Calculated properties

HSE06 hybrid DFT gives Cd4SeTe3 (Pm) (-1.5% biaxial strain in the (001) plane) a calculated direct band gap of 1.295 eV, a strain energy per atom of 3.050 meV/atom and a ⟨σ_∥⟩ (tension positive) of -0.967 GPa.
HSE06 hybrid DFT gives MgSiPSb (I212121) a crystal density of 3.412 g/cm3, a mean NN distance of 2.430 Å, a lattice parameter a of 5.921 Å, a cell length b of 6.142 Å, a c of 10.98 Å and a mean bond length between the Sb site and its 4 nearest neighbours of 2.656 Å.
r2SCAN meta-GGA predicts that VMg3O4 (P2/c) (-1.2% biaxial strain in the (100) plane) has a lowest zone-centre optic mode frequency (negative when imaginary) of 206.3 cm-1.
DFT (PBEsol) predicts that TiSiC2 (P-4m2) has a Debye characteristic temperature from elastic data of 592.7 K.
vdW-DF3-opt1 gives Au3MgB (Pm-3m) a lowest zone-centre optic mode frequency (negative when imaginary) of -58.73 cm-1.
r2SCAN meta-GGA gives Co5Nb (F-43m) (at 6 GPa) an electronic DOS in a window of about ±0.2 eV centered on the Fermi energy of 1.144 states/eV per atom, a degree of spin polarisation around E_F of -59.74 % and a maximum atom-resolved spin moment of 1.748 μB.
r2SCAN meta-GGA gives B1 BaTe (+1.5% biaxial strain in the (001) plane, other dimensions held) a strain energy per atom of 4.441 meV/atom and a ⟨σ_∥⟩ (tension positive) of 1.119 GPa.
r2SCAN meta-GGA gives Cu2YLa (Fm-3m) an electronic DOS in a window of about ±0.2 eV centered on the Fermi energy of 0.678 states/eV per atom, a ħω_p (directional average) of 5.008 eV and an orientationally averaged ρλ figure of merit of 11.61 10⁻¹⁶ Ω m².
OFR2 gives B3As2Sb (I-4m2) (+2% biaxial strain in the (001) plane, other dimensions held) a calculated direct band gap of 0.827 eV.
MACE-MPA-0 (machine-learned potential) predicts that In2CuAsSe2 (I-4m2) (-3% biaxial strain in the (001) plane) has a lowest zone-centre optic mode frequency (negative when imaginary) of 45.31 cm-1.
r2SCAN meta-GGA gives In3Se2S2 (C2/m) (remark: without LO-TO splitting) a highest-frequency Γ mode without LO–TO splitting of 227 cm-1.
DFT-LDA predicts that Au4K4Se2TeS (Imm2) (remark: doubtful: it relaxed to a cell whose proportions differ from the given one's by over 8%) has a volume per atom of 26.8 A^3/atom.